Calculated properties

Within PBEsol, 1/4 ML I on Pt(111) (remark: the added element's arrangement is assumed) is found to have a work function of 4.4 eV.